Relaxed structures from a DFT study of Re on Si's site at the 90° Shockley partial in Si (Fd-3m)

They can include metastable forms and reference structures, such as a clean host or a free molecule. Learned potentials proposed many of the starting structures, and made any amorphous part.

The defect in the dipole's cell (ReSi575, charge -1), relaxed in r2SCAN:
576
Lattice="18.8602 -18.9094 0.0129 21.0645 18.9094 -0.0214 0 0 15.3992" pbc="T T T"
Si 19.628 -16.151 0.016
Si 21.818 -15.348 0.018
Si 15.045 -13.024 0.012
Si 21.733 -12.99 0.012
Si 17.27 -12.218 0.014
Si 23.919 -12.158 0.01
Si 10.544 -9.881 0.019
Si 17.255 -9.85 0.012
Si 23.902 -9.815 0.006
Si 19.483 -9.057 0.01
Si 19.526 -6.695 0.01
Si 8.26 -5.885 0.011
Si 15.072 -5.902 0.006
Si 21.756 -5.9 0.006
Si 28.351 -5.92 0.008
Si 28.425 -3.58 0.016
Si 15.176 -3.534 0.005
Si 21.875 -3.543 0.007
Si 3.675 -2.757 0.017
Si 17.453 -2.759 0.006
Si 17.755 -0.41 0.015
Si 1.069 0.395 0.022
Si 19.999 0.394 0.001
Si 20.266 2.745 0.01
Si 27.001 2.716 0.01
Si 33.945 2.664 -0.009
Si 7.336 2.792 0.001
Si 13.744 2.893 0.015
Si 29.311 3.393 0.025
Si 22.515 3.54 0.013
Si 36.168 3.515 -0.002
Si 15.954 3.603 0.006
Si 29.355 5.799 0.026
Si 16.014 5.939 0.004
Si 22.619 5.9 0.008
Si 31.594 6.622 0.001
Si 18.226 6.707 0.001
Si 24.864 6.676 0.015
Si 24.892 9.043 0.006
Si 18.247 9.053 -0.003
Si 13.844 9.835 0.014
Si 20.455 9.847 -0.004
Si 27.129 9.825 0.015
Si 13.816 12.171 0.032
Si 20.419 12.203 -0.011
Si 27.103 12.201 0.001
Si 22.628 12.994 -0.009
Si 22.531 15.353 -0.014
Si 3.338 -0.398 0.078
Si 7.627 0.428 0.072
Si 13.354 0.61 0.265
Si 31.39 -0.352 0.898
Si 11.138 0.615 1.256
Si 11.724 -3.428 1.807
Si 33.534 -0.593 1.79
Si 10.576 2.867 1.759
Si 16.297 -16.152 1.93
Si 18.503 -15.351 1.939
Si 18.411 -12.993 1.935
Si 25.023 -12.953 1.92
Si 13.888 -12.264 1.939
Si 20.621 -12.2 1.934
Si 13.89 -9.87 1.931
Si 20.596 -9.842 1.932
Si 27.193 -9.805 1.9
Si 16.131 -9.067 1.939
Si 29.412 -9.075 1.915
Si 9.429 -9.048 1.944
Si 22.806 -9.039 1.932
Si 29.411 -6.751 1.914
Si 16.172 -6.69 1.941
Si 22.843 -6.688 1.931
Si 9.435 -6.641 1.931
Si 18.42 -5.909 1.937
Si 25.059 -5.902 1.92
Si 31.556 -5.852 1.922
Si 11.689 -5.828 1.87
Si 4.832 -3.534 1.945
Si 18.532 -3.545 1.941
Si 25.159 -3.549 1.926
Si 31.499 -3.461 1.867
Si 33.754 -2.907 1.907
Si 20.787 -2.753 1.931
Si 27.379 -2.781 1.94
Si 14.064 -2.704 1.909
Si 21.056 -0.4 1.93
Si 27.627 -0.422 1.933
Si 23.323 0.394 1.897
Si 37.662 0.394 1.875
Si 23.613 2.744 1.938
Si 4.069 2.764 1.932
Si 16.97 2.75 1.934
Si 32.715 3.37 1.932
Si 19.197 3.541 1.936
Si 25.897 3.5 1.948
Si 6.222 3.612 1.903
Si 12.71 3.729 1.92
Si 32.712 5.788 1.925
Si 19.299 5.896 1.927
Si 25.982 5.874 1.939
Si 12.733 6.037 1.924
Si 14.947 6.74 1.928
Si 21.523 6.694 1.93
Si 8.342 6.779 1.858
Si 28.265 9.022 1.94
Si 14.95 9.069 1.927
Si 21.556 9.054 1.923
Si 17.152 9.845 1.919
Si 23.78 9.845 1.927
Si 17.115 12.188 1.909
Si 23.754 12.211 1.92
Si 19.305 12.99 1.911
Si 25.978 13.009 1.924
Si 19.204 15.342 1.898
Si 21.389 16.145 1.906
Si 21.048 18.502 1.905
Si 7.056 -2.706 1.955
Si 14.537 -0.375 2.011
Si 4.471 0.416 1.998
Si 16.759 0.396 1.963
Si 30.355 2.676 2.039
Si 28.248 6.62 1.961
Si 6.785 -0.339 2.106
Si 29.798 0.382 2.421
Si 11.237 -0.342 3.466
Si 9.463 3.687 3.692
Si 26.091 -9.062 3.833
Si 12.777 -9.035 3.849
Si 26.1 -6.733 3.844
Si 12.796 -6.634 3.826
Si 28.314 -6.024 3.839
Si 10.662 -2.65 3.755
Si 36.63 -0.408 3.812
Si 1.078 0.403 3.834
Si 26.536 0.367 3.831
Si 34.366 0.378 3.761
Si 33.988 2.726 3.838
Si 13.685 2.781 3.826
Si 36.211 3.54 3.837
Si 15.994 5.897 3.846
Si 9.448 6.013 3.759
Si 18.21 6.682 3.849
Si 11.641 6.779 3.844
Si 18.239 9.033 3.839
Si 11.638 9.101 3.844
Si 20.446 9.836 3.846
Si 13.84 9.87 3.828
Si 13.809 12.215 3.816
Si 20.413 12.193 3.836
Si 27.145 12.253 3.846
Si 16.018 12.951 3.843
Si 22.619 12.987 3.841
Si 22.517 15.344 3.831
Si 18.107 16.144 3.825
Si 19.632 -16.146 3.865
Si 21.82 -15.343 3.868
Si 15.065 -13.006 3.86
Si 21.728 -12.991 3.86
Si 17.287 -12.211 3.862
Si 23.921 -12.192 3.855
Si 10.547 -9.873 3.866
Si 17.264 -9.847 3.859
Si 23.891 -9.847 3.853
Si 19.49 -9.059 3.858
Si 19.528 -6.699 3.857
Si 15.06 -5.872 3.865
Si 21.753 -5.902 3.856
Si 8.323 -5.804 3.865
Si 28.343 -3.714 3.853
Si 34.817 -3.623 3.858
Si 15.138 -3.495 3.871
Si 21.864 -3.547 3.856
Si 8.31 -3.388 3.855
Si 3.652 -2.764 3.859
Si 24.091 -2.756 3.85
Si 30.473 -2.825 3.934
Si 17.435 -2.745 3.869
Si 3.317 -0.404 3.863
Si 17.734 -0.396 3.929
Si 24.314 -0.402 3.851
Si 13.438 0.423 3.904
Si 20.006 0.394 3.889
Si 20.271 2.746 3.864
Si 26.985 2.703 3.9
Si 7.289 2.895 3.856
Si 15.904 3.546 3.854
Si 22.519 3.54 3.862
Si 29.349 5.831 3.926
Si 22.627 5.904 3.855
Si 31.605 6.632 3.859
Si 24.872 6.689 3.857
Si 24.907 9.064 3.851
Si 27.149 9.861 3.855
Si 29.318 3.437 3.995
Si 7.694 0.604 4.124
Si 29.889 -0.615 4.585
Si 9.902 0.607 5.122
Si 27.697 -0.608 5.598
Si 10.44 2.852 5.625
Si 11.715 -3.435 5.74
Si 33.447 -0.431 5.725
Si 37.73 0.405 5.732
Si 8.352 6.75 5.71
Si 14.93 9.046 5.745
Si 19.221 15.341 5.748
Si 16.296 -16.15 5.793
Si 18.503 -15.355 5.795
Si 18.41 -12.996 5.792
Si 25.017 -12.944 5.794
Si 13.94 -12.207 5.788
Si 20.619 -12.207 5.789
Si 20.588 -9.851 5.787
Si 13.916 -9.831 5.774
Si 27.194 -9.825 5.754
Si 22.797 -9.058 5.779
Si 29.4 -9.06 5.781
Si 9.43 -9.048 5.793
Si 16.153 -9.048 5.784
Si 16.188 -6.681 5.781
Si 22.823 -6.711 5.782
Si 29.401 -6.737 5.783
Si 9.435 -6.646 5.787
Si 31.606 -5.994 5.79
Si 18.434 -5.904 5.784
Si 25.034 -5.941 5.773
Si 11.684 -5.833 5.765
Si 31.584 -3.671 5.801
Si 25.101 -3.606 5.781
Si 4.812 -3.548 5.779
Si 18.547 -3.546 5.785
Si 27.31 -2.897 5.77
Si 33.715 -2.798 5.76
Si 7.023 -2.707 5.771
Si 14.027 -2.697 5.82
Si 20.8 -2.75 5.787
Si 21.085 -0.401 5.807
Si 4.295 0.406 5.824
Si 23.327 0.403 5.802
Si 16.956 2.746 5.785
Si 4.066 2.772 5.783
Si 23.603 2.754 5.795
Si 19.19 3.534 5.785
Si 25.876 3.528 5.802
Si 32.86 3.514 5.799
Si 6.225 3.63 5.799
Si 12.655 3.585 5.751
Si 12.7 5.931 5.754
Si 19.296 5.894 5.777
Si 25.971 5.895 5.791
Si 32.782 5.886 5.783
Si 14.911 6.703 5.757
Si 21.522 6.687 5.78
Si 28.224 6.676 5.816
Si 21.553 9.048 5.772
Si 28.254 9.058 5.791
Si 17.145 9.809 5.761
Si 23.778 9.837 5.776
Si 17.123 12.148 5.751
Si 23.746 12.202 5.767
Si 19.306 12.984 5.758
Si 25.968 12.996 5.769
Si 21.406 16.146 5.76
Si 21.117 18.511 5.756
Si 6.512 -0.373 5.884
Si 16.607 0.403 5.856
Si 30.636 2.692 5.895
Si 14.279 -0.336 5.951
Si 31.271 0.387 6.141
Si 9.809 -0.373 7.309
Si 10.409 -2.682 7.596
Si 26.8 0.339 7.619
Si 34.515 0.366 7.634
Si 9.459 3.675 7.585
Si 9.437 5.998 7.637
Si 19.626 -16.151 7.727
Si 21.816 -15.35 7.723
Si 15.066 -13 7.721
Si 21.731 -12.992 7.716
Si 17.288 -12.205 7.72
Si 23.917 -12.162 7.712
Si 10.549 -9.864 7.721
Si 17.263 -9.838 7.715
Si 23.898 -9.819 7.707
Si 12.786 -9.053 7.702
Si 19.49 -9.051 7.713
Si 26.106 -9.037 7.681
Si 12.819 -6.668 7.678
Si 19.529 -6.69 7.714
Si 26.134 -6.697 7.697
Si 8.259 -5.884 7.711
Si 15.077 -5.896 7.708
Si 21.758 -5.898 7.711
Si 28.347 -5.935 7.711
Si 28.398 -3.592 7.722
Si 34.831 -3.644 7.65
Si 8.184 -3.51 7.698
Si 15.18 -3.53 7.708
Si 21.874 -3.538 7.717
Si 3.673 -2.757 7.721
Si 17.457 -2.755 7.711
Si 24.112 -2.748 7.712
Si 17.767 -0.407 7.727
Si 24.48 -0.405 7.679
Si 36.723 -0.414 7.669
Si 20.017 0.393 7.724
Si 20.266 2.745 7.714
Si 27.029 2.703 7.691
Si 34.008 2.704 7.729
Si 7.332 2.791 7.7
Si 13.741 2.893 7.713
Si 22.515 3.538 7.721
Si 36.217 3.543 7.713
Si 15.95 3.608 7.7
Si 29.358 5.84 7.723
Si 16.01 5.946 7.69
Si 22.619 5.899 7.711
Si 31.609 6.645 7.708
Si 11.641 6.743 7.675
Si 18.224 6.706 7.699
Si 24.862 6.676 7.719
Si 24.891 9.045 7.707
Si 11.641 9.066 7.678
Si 18.245 9.051 7.694
Si 13.858 9.798 7.682
Si 20.452 9.848 7.695
Si 27.125 9.833 7.718
Si 13.847 12.119 7.682
Si 20.417 12.204 7.689
Si 27.1 12.208 7.701
Si 16.031 12.93 7.665
Si 22.626 12.996 7.694
Si 22.529 15.355 7.693
Si 18.118 16.131 7.67
Si 30.614 -2.872 7.77
Si 3.333 -0.398 7.795
Si 1.062 0.394 7.756
Si 7.622 0.428 7.771
Si 29.336 3.446 7.752
Si 13.352 0.61 7.963
Si 31.183 -0.637 8.27
Si 11.135 0.614 8.953
Si 33.331 -0.631 9.38
Si 11.723 -3.426 9.507
Si 10.575 2.865 9.457
Si 18.409 -12.997 9.645
Si 25.02 -12.959 9.622
Si 13.889 -12.261 9.644
Si 20.619 -12.201 9.64
Si 13.892 -9.867 9.634
Si 20.597 -9.843 9.636
Si 27.186 -9.82 9.602
Si 16.133 -9.065 9.643
Si 29.4 -9.094 9.619
Si 9.43 -9.044 9.648
Si 22.807 -9.039 9.635
Si 29.403 -6.773 9.624
Si 16.174 -6.687 9.644
Si 22.848 -6.687 9.635
Si 9.436 -6.639 9.632
Si 31.622 -6.095 9.641
Si 18.424 -5.906 9.641
Si 25.065 -5.9 9.625
Si 11.689 -5.826 9.572
Si 31.643 -3.798 9.627
Si 4.83 -3.535 9.649
Si 18.537 -3.541 9.647
Si 25.173 -3.548 9.637
Si 33.779 -2.92 9.59
Si 14.063 -2.702 9.61
Si 20.794 -2.748 9.642
Si 21.105 -0.399 9.648
Si 23.401 0.384 9.634
Si 23.633 2.74 9.634
Si 4.068 2.761 9.636
Si 16.966 2.76 9.634
Si 32.724 3.38 9.647
Si 19.195 3.544 9.638
Si 25.919 3.486 9.644
Si 6.22 3.608 9.606
Si 12.709 3.729 9.618
Si 32.716 5.796 9.631
Si 19.296 5.899 9.628
Si 25.99 5.864 9.634
Si 12.732 6.036 9.622
Si 14.949 6.732 9.622
Si 21.52 6.695 9.631
Si 8.338 6.767 9.559
Si 28.264 9.029 9.639
Si 14.954 9.057 9.62
Si 21.553 9.055 9.624
Si 17.152 9.841 9.617
Si 23.778 9.845 9.627
Si 17.115 12.182 9.613
Si 23.752 12.21 9.622
Si 19.304 12.987 9.615
Si 25.976 13.008 9.627
Si 19.201 15.339 9.611
Si 21.386 16.143 9.617
Si 16.294 -16.161 9.661
Si 18.5 -15.356 9.652
Si 27.397 -2.776 9.659
Si 7.056 -2.707 9.657
Si 14.536 -0.373 9.711
Si 27.676 -0.426 9.665
Si 4.474 0.414 9.706
Si 16.756 0.403 9.665
Si 37.632 0.381 9.663
Si 30.376 2.677 9.741
Si 28.25 6.631 9.667
Si 21.032 18.498 9.65
Si 6.788 -0.34 9.808
Si 29.904 0.351 9.903
Si 11.236 -0.342 11.164
Si 9.464 3.681 11.393
Si 26.102 -9.048 11.535
Si 26.126 -6.712 11.547
Si 12.795 -6.638 11.527
Si 28.341 -5.979 11.55
Si 30.636 -2.971 11.547
Si 10.661 -2.65 11.455
Si 36.442 -0.441 11.537
Si 34.044 0.259 11.519
Si 1.088 0.402 11.549
Si 13.684 2.783 11.526
Si 36.152 3.494 11.549
Si 9.446 6.006 11.46
Si 11.639 6.769 11.545
Si 18.235 9.035 11.543
Si 11.636 9.088 11.547
Si 24.909 9.059 11.548
Si 20.443 9.835 11.548
Si 20.409 12.191 11.54
Si 27.145 12.25 11.547
Si 16.015 12.945 11.545
Si 22.616 12.983 11.544
Si 22.514 15.34 11.538
Si 18.087 16.138 11.535
Si 19.635 -16.148 11.573
Si 21.823 -15.341 11.572
Si 15.035 -13.042 11.568
Si 21.732 -12.988 11.563
Si 17.264 -12.231 11.566
Si 23.925 -12.185 11.557
Si 10.545 -9.882 11.568
Si 17.255 -9.862 11.562
Si 23.901 -9.837 11.554
Si 19.484 -9.065 11.56
Si 12.772 -9.04 11.551
Si 19.532 -6.702 11.559
Si 15.057 -5.874 11.566
Si 21.76 -5.899 11.559
Si 8.322 -5.806 11.566
Si 28.404 -3.651 11.574
Si 34.801 -3.625 11.571
Si 15.136 -3.496 11.571
Si 21.881 -3.542 11.56
Si 8.31 -3.39 11.555
Si 3.65 -2.767 11.563
Si 17.431 -2.743 11.569
Si 24.115 -2.745 11.56
Si 3.323 -0.408 11.571
Si 17.737 -0.393 11.625
Si 24.449 -0.403 11.591
Si 13.434 0.425 11.602
Si 20.013 0.394 11.584
Si 33.914 2.65 11.57
Si 20.277 2.747 11.559
Si 27.016 2.703 11.594
Si 7.29 2.891 11.556
Si 22.528 3.538 11.556
Si 15.901 3.554 11.556
Si 29.353 5.806 11.612
Si 15.99 5.906 11.553
Si 22.629 5.903 11.552
Si 31.596 6.623 11.564
Si 18.207 6.685 11.55
Si 24.876 6.683 11.553
Si 13.858 9.8 11.554
Si 27.15 9.857 11.558
Si 13.843 12.116 11.57
Si 26.731 0.346 11.658
Si 29.327 3.411 11.729
Si 7.701 0.602 11.824
Si 30.484 -0.678 11.948
Si 9.906 0.607 12.824
Si 10.443 2.852 13.327
Si 11.714 -3.437 13.44
Si 37.665 0.381 13.397
Si 8.351 6.746 13.41
Si 21.08 18.505 13.439
Si 16.273 -16.168 13.488
Si 18.485 -15.364 13.493
Si 18.403 -13.003 13.491
Si 25.018 -12.945 13.494
Si 13.887 -12.259 13.487
Si 20.615 -12.206 13.488
Si 13.894 -9.868 13.473
Si 20.593 -9.847 13.486
Si 27.191 -9.831 13.454
Si 9.428 -9.054 13.492
Si 16.133 -9.069 13.483
Si 29.393 -9.07 13.481
Si 22.804 -9.045 13.478
Si 29.393 -6.752 13.487
Si 9.434 -6.651 13.487
Si 16.179 -6.696 13.479
Si 22.846 -6.693 13.481
Si 31.598 -6.039 13.503
Si 18.426 -5.913 13.481
Si 25.061 -5.903 13.472
Si 11.682 -5.835 13.465
Si 31.588 -3.735 13.524
Si 4.816 -3.552 13.479
Si 18.544 -3.551 13.48
Si 25.171 -3.558 13.473
Si 20.798 -2.752 13.481
Si 27.383 -2.785 13.491
Si 33.682 -2.794 13.464
Si 7.026 -2.709 13.47
Si 14.024 -2.697 13.519
Si 28.047 -0.506 13.48
Si 32.91 -0.518 13.516
Si 21.094 -0.403 13.495
Si 4.311 0.406 13.521
Si 16.599 0.405 13.548
Si 23.342 0.399 13.485
Si 16.956 2.749 13.484
Si 4.072 2.771 13.482
Si 23.611 2.752 13.489
Si 32.69 3.386 13.499
Si 19.192 3.536 13.48
Si 25.882 3.525 13.493
Si 6.229 3.629 13.499
Si 12.656 3.583 13.453
Si 32.724 5.791 13.48
Si 12.7 5.929 13.457
Si 19.295 5.895 13.476
Si 25.974 5.89 13.488
Si 14.913 6.697 13.479
Si 21.523 6.686 13.476
Si 28.233 6.654 13.511
Si 14.932 9.037 13.487
Si 21.554 9.047 13.471
Si 28.257 9.04 13.489
Si 17.142 9.813 13.468
Si 23.78 9.832 13.474
Si 17.115 12.153 13.46
Si 23.748 12.197 13.466
Si 19.3 12.983 13.462
Si 25.97 12.992 13.47
Si 19.207 15.338 13.454
Si 21.394 16.143 13.46
Si 6.522 -0.375 13.583
Si 14.273 -0.336 13.647
Si 30.476 2.333 13.59
Re 30.451 -0.046 14.167
Si 9.813 -0.374 15.011
Si 30.512 -2.532 15.23
Si 34.38 0.322 15.222
Si 10.41 -2.683 15.297
Si 36.636 -0.422 15.316
Si 26.758 0.365 15.326
Si 9.461 3.677 15.286
Si 9.439 6.001 15.338
Si 12.778 -9.064 15.398
Si 26.108 -9.028 15.378
Si 12.815 -6.676 15.375
Si 26.14 -6.686 15.392
Si 34.799 -3.637 15.353
Si 8.186 -3.511 15.398
Si 24.113 -2.749 15.395
Si 24.453 -0.406 15.377
Si 11.643 6.744 15.377
Si 11.641 9.067 15.38
Si 16.014 12.94 15.373
Si 18.092 16.132 15.37
